Simulation summary

When Y₅Ge₃ in P6₃/mcm is calculated with OFR2, the density of states within about 0.4 eV of the Fermi level is 0.581 states/eV per atom.
When a neutral interstitial H atom in Hf₃ZrRu₄ in Pmmm (32-atom cell) is calculated with OFR2, the density of states within about 0.4 eV of the Fermi level is 0.358 states/eV per atom.
We ran LDA on a neutral Ni antisite on the Pd site in VPdNi₆ in P4/mmm (32-atom cell) and found that its density of states within about 0.4 eV of the Fermi level is 1.463 states/eV per atom, its net spin moment of the cell is 0.007 μB and its largest spin moment on one atom is 0.001 μB.
We ran r²SCAN on the neutral Nb vacancy in ScNbSi in I4/mmm (30-atom cell) and found that its density of states within about 0.4 eV of the Fermi level is 0.812 states/eV per atom.